Computed values

According to DFT-PBEsol, randomly placed Al vacancies in AuAl2 (space group Fm-3m) (5.8 per 100 lattice sites, or 9% of the Al sites) has a shortest Au–Au distance of 4.09 angstrom, a shortest Au–Al distance of 2.53 angstrom and a shortest Al–Al distance of 2.87 angstrom.